Simulation summary

crystal & method & remark & standard deviation over sites of the Fermi level, counted upwards from the conduction band minimum, at which the ion takes two electrons and parts into a neutral O vacancy and a distant ion (charge +1) [eV] \\
\hline
Cl on O's site in amorphous InGaZnO4 (cooled at 3 K/ps) & DFT-r2SCAN & a learned potential made the glass; not checked against measurements; some of the neutral vacancies are shallow in r2SCAN, and may ionise in a larger cell & 0.24 \\